Simulation summary

| Formula | Symmetry | Functional | Calculated band gap with SOC [eV] |
|---|---|---|---|
| NbTa2 | I4/mmm | DFT-r2SCAN | 0.00 |
| Rh2HfY | P4/mmm | DFT-r2SCAN | 0.00 |
| Mg2Pd2Sn | P4/mbm | DFT-r2SCAN | 0.00 |
| Ba4BiBr3 | Cmmm | r2SCAN+rVV10 | 0.00 |